Computed values

cubic InRh2Ti (space group Fm-3m) (cell parameters taken from MgRh2In) was studied in LDA, where its lowest zone-centre optic mode frequency (negative when imaginary) equals 143.9 cm-1.